Simulation summary

formula & case & method & remark & ΔZPE of the pre-reaction complex (vs. free molecule + bare glass) [eV] & ΔZPE of reaction (vs. free molecule + bare glass) [eV] \\
\hline
amorphous GeSe2 & reaction Ge-Se + HCl → Ge-Cl + H-Se of one molecule with one Ge-Se bond, at one 2.4 Å bond picked for a low product, with the attacked Ge bonded to 4 Se, and the leaving Se to 2 Ge at an angle of 79° to the bond & r2SCAN+rVV10 & a learned potential made the glass & 0.03 & 0.05 \\